DFT results

We ran transition-state theory on r2SCAN+rVV10 (no better than guessing on published processes) on the initial uptake of Mo(CO)6 after the inhibitor pivalic acid (100 Pa; a layer with a one-molecule gap in each cell wherever it stays) on bare Mo(110) versus amorphous SiO2 with 4.1 OH per nm² (precursor at 10 Pa) (remark: this method missed its lab check on sticking probabilities; first steps on ideal surfaces, not a film's selectivity; one patch of a glass that a learned potential made; the slab has a lower form; this approach missed its lab check on selectivity; uptake on Mo(110) is rough; uptake on SiO2 may be too high) and found that its base-10 logarithm of the uptake rate on Mo(110) relative to SiO2 at 150 °C is 12.7 and its base-10 logarithm of the uptake rate on Mo(110) relative to SiO2 at 250 °C is 11.0.